monoclinic CsAlTe2 (#5), point defect Sb_Te (4-fold site), substituted fraction x = 1/16 | MACE-MPA-0 (machine-learned potential) (remark: doubtful: it relaxed to a cell whose proportions differ from the given one's by over 8%) | substitution energy E_sub 1.1 eV
monoclinic Y6P5Bi (#12) | DFT-PBEsol | density of states N(E) averaged over approximately EF ± 0.4 eV 0.167 states/eV per atom
triclinic TaMoCo3Al7 (#1) | MS-PBEl | density of states N(E) averaged over approximately EF ± 0.4 eV 0.663 states/eV per atom
trigonal Ti6AlSn (#164) | PET-OMAD-S (machine-learned potential) | formation energy -0.3 eV atom⁻¹